CaZnSiO4·H2O (Cc); r2SCAN (remark: without LO-TO splitting); highest optical phonon frequency at Γ 3307 cm-1
Ag2P2O5F2 (C2/c); r²SCAN+rVV10 (remark: without LO-TO splitting); highest optical phonon frequency at Γ 1229 cm-1
Ag6SnF12 (R-3, rhombohedral); r2SCAN (remark: without LO-TO splitting); highest optical phonon frequency at Γ 558 cm-1
Rb2CaMnF6 (Fm-3m); r²SCAN+U (remark: without LO-TO splitting); highest optical phonon frequency at Γ 488 cm-1
Ge2VO6 (C2/c); r²SCAN+U (remark: without LO-TO splitting); highest optical phonon frequency at Γ 983 cm-1
Sc3Ni4Si4 (Immm, orthorhombic); r2SCAN (remark: without LO-TO splitting); highest optical phonon frequency at Γ 401 cm-1
Suzuki-type Li6CoCl8; r²SCAN+U (remark: without LO-TO splitting); highest optical phonon frequency at Γ 403 cm-1
Sr3In2As4 (C2/c, monoclinic); r²SCAN+rVV10 (remark: without LO-TO splitting); highest optical phonon frequency at Γ 229 cm-1
CaCoGeO4 (Pnma, orthorhombic); r²SCAN+U (remark: without LO-TO splitting); highest optical phonon frequency at Γ 769 cm-1
CuP4Se4I (Cmce); r²SCAN+rVV10 (remark: without LO-TO splitting); highest optical phonon frequency at Γ 447 cm-1
ZrS3 (P21/m, monoclinic); r²SCAN+rVV10 (remark: without LO-TO splitting); highest optical phonon frequency at Γ 538 cm-1 [measured: highest zone-centre phonon = 530 cm⁻¹ (ZrSe3 type, Ag mode, S-S pair stretch, Raman)]
CuCrS2 (R3m, rhombohedral); r2SCAN (remark: without LO-TO splitting); highest optical phonon frequency at Γ 409 cm-1